Computed values

[transition-state theory on optB88-vdW//r2SCAN+rVV10] bare Cu(111), bis(ethylcyclopentadienyl)ruthenium adsorbed on a full inhibitor layer of 1,3-dimethylimidazol-2-ylidene (bound by IMe → C5H7N2* + ½ H2; 3.4 per nm²), 1.48 nm² cell, gas at 10 Pa (remark: not checked against measurements; with estimated vibrations): log₁₀ of the equilibrium fractional surface coverage of the undissociated molecule at 250 °C, reactions excluded = -6.9
[transition-state theory on HSE06-D3(BJ)//r2SCAN+rVV10] amorphous Si3N4 with 4.3 NH2 and 4.3 NH per nm², carrying the product of N-H* + WCl5 → N-WCl4* + HCl, H2 adsorbed, 1.16 nm² cell, gas at 10 Pa (remark: not checked against measurements; one patch of a glass that a learned potential made; the slab has a lower form): log₁₀ of the equilibrium fractional surface coverage of the undissociated molecule at 250 °C, reactions excluded = -8.0
[transition-state theory on optB88-vdW//r2SCAN+rVV10] methylated a-SiO2 (SiOCH model) with 2.8 Si-CH3 and 1.4 OH per nm², bis(dimethylamino)dimethylsilane adsorbed, lateral cell area 1.45 nm², under 10 Pa of gas (remark: not checked against measurements; one patch of a glass that a learned potential made; the slab may have a lower form): log₁₀ of the equilibrium fractional surface coverage of the undissociated molecule at 250 °C, reactions excluded = -4.3
[transition-state theory on rev-vdW-DF2//r2SCAN+rVV10] clean Ru(0001), (cyclopentadienyl)tris(dimethylamido)hafnium adsorbed on a full inhibitor layer of acetylacetone (enol) (bound by Hacac → C5H7O2* + ½ H2; 2.5 per nm²), lateral cell area 1.57 nm², under 10 Pa of gas (remark: not checked against measurements; with estimated vibrations): log₁₀ of the equilibrium fractional surface coverage of the undissociated molecule at 250 °C, reactions excluded = -7.8
[transition-state theory on optB88-vdW//r2SCAN+rVV10] pristine TiN(100), tetrakis(dimethylamido)hafnium adsorbed on a full inhibitor layer of butanal (bound by butanal → C4H7O* + ½ H2; 5.6 per nm²), less one molecule per cell,, lateral cell area 1.78 nm², under 10 Pa of gas (remark: not checked against measurements; with estimated vibrations): log₁₀ of the equilibrium fractional surface coverage of the undissociated molecule at 250 °C, reactions excluded = -6.1
[transition-state theory on HSE06-D3(BJ)//r2SCAN+rVV10] amorphous Al2O3 surface bearing 7.2 OH groups per nm², MoCl5 adsorbed on a full inhibitor layer of butylsilane (bound by SiH3(nBu) + H* → SiC4H11* + H2; 2.7 per nm²), lateral cell area 1.11 nm², under 10 Pa of gas (remark: not checked against measurements; one patch of a glass that a learned potential made; the slab has a lower form; with estimated vibrations): log₁₀ of the equilibrium fractional surface coverage of the undissociated molecule at 400 °C, reactions excluded = -5.7
[transition-state theory on HSE06-D3(BJ)//r2SCAN+rVV10] amorphous HfO2 surface bearing 6.7 OH groups per nm², tetrakis(tert-butoxo)hafnium adsorbed on a full inhibitor layer of trimethoxy(propyl)silane (bound by Si(nPr)(OMe)3 + H* → SiC5H13O2* + CH4O; 2.5 per nm²), lateral cell area 1.19 nm², under 10 Pa of gas (remark: not checked against measurements; crowded by its periodic images; one patch of a glass that a learned potential made; with estimated vibrations): log₁₀ of the equilibrium fractional surface coverage of the undissociated molecule at 250 °C, reactions excluded = -8.8
[transition-state theory on optB88-vdW//r2SCAN+rVV10] clean W(110), HfCl4 adsorbed on a full inhibitor layer of pyrrole (bound by pyrrole → C4H4N* + ½ H2; 4.7 per nm²), lateral cell area 1.48 nm², under 10 Pa of gas (remark: not checked against measurements; with estimated vibrations): log₁₀ of the equilibrium fractional surface coverage of the undissociated molecule at 250 °C, reactions excluded = -6.2
[transition-state theory on ωB97M-V//r2SCAN+rVV10] amorphous Si2N2O with 1.7 NH2, 3.4 OH and 3.4 NH per nm², SiCl4 adsorbed, 1.18 nm² cell, gas at 10 Pa (remark: not checked against measurements; one patch of a glass that a learned potential made; the slab has a lower form): log₁₀ of the equilibrium fractional surface coverage of the undissociated molecule at 250 °C, reactions excluded = -7.7
[transition-state theory on r2SCAN+rVV10] bare Pt(111), HfCl4 adsorbed on a full inhibitor layer of bis(dimethylamino)dimethylsilane (bound by SiMe2(NMe2)2 → SiC6H17N2* + ½ H2; 1.2 per nm²), less one molecule per cell,, 1.67 nm² cell, gas at 10 Pa (remark: not checked against measurements; a better pose may have been missed; with estimated vibrations): log₁₀ of the equilibrium fractional surface coverage of the undissociated molecule at 250 °C, reactions excluded = 0.0
[transition-state theory on rev-vdW-DF2//r2SCAN+rVV10] clean Mo(110), MoO2Cl2 adsorbed on a full inhibitor layer of (diethylamino)trimethylsilane (bound by SiMe3(NEt2) → C4H10N* + SiC3H9*; 1.3 per nm²), lateral cell area 1.54 nm², under 10 Pa of gas (remark: not checked against measurements; with estimated vibrations): log₁₀ of the equilibrium fractional surface coverage of the undissociated molecule at 400 °C, reactions excluded = -7.4